| crystal | symmetry | case | method | remark | result |
|---|---|---|---|---|---|
| 3C-carborundum | - | (110) facet, H-terminated 10.8 Å slab | DFT-HSE06 | - | electron affinity 2.98 eV |
| YAlN2 | P3m1 | C substituting for N (site 6 of 6), 5.56% C | DFT-PBE | - | calculated widest gap near the Fermi level 0.202 eV; calculated gap between filled and empty levels 0.202 eV |
| monoclinic CoNiSi4 | C2/m, No. 12 | (100) facet, d_slab = 18.5 Å | DFT-PBE | - | work function 4.89 eV |
| tetragonal ordered HfTa0.5Nb0.5C2 | P4/mmm, No. 123 | (110) facet, d_slab = 11.4 Å | DFT (LDA) | - | work function 3.87 eV |
| rock-salt YBi | Fm-3m | - | DFT-PBE | - | Poisson's ratio (Hill average) 0.263; longitudinal speed of sound in a polycrystal 3.496 km/s; transverse speed of sound in a polycrystal 1.982 km/s; elastic Debye temperature 207.2 K |
| monoclinic ordered Ge0.25Si0.75 | P2/m, No. 10 | point defect V_Si^0 (next to 2 Ge and 2 Si), silicon-rich, 32 atoms/cell | PET-OMat-S (machine-learned potential) | - | formation energy 2.89 eV |
| GaAlN2 | P3m1 | (11-20) surface, 4.7 Å film | PBE0@PBE | - | electron affinity 3.12 eV |
| Ga4As3Sb | Cm | (010) surface, 10.2 Å film | DFT-PBEsol | - | surface energy 0.53 J/m² |
| hexagonal SrIn2P2 | P63/mmc, No. 194 | (11-20) facet, d_slab = 8.2 Å | PET-OMAD-S+D3(BJ) (machine-learned potential) | - | surface energy 1.11 J/m² |
| tetragonal LaAlSi | I41md, No. 109 | point defect Si_Al^0, 30-atom supercell, elemental reference states | TPSS | doubtful: it includes the strain energy of another functional's geometry | formation energy 0.21 eV |
| ordered Sn0.5Ge0.5CrTe3 | - | two-dimensional crystal | PW91 | doubtful | electron affinity 4.62 eV |
| orthorhombic CsTlPb2Br6 | Pmn21, No. 31 | - | DFT-PBE | - | mean distance from Tl to its 9 nearest neighbours 3.728 Å |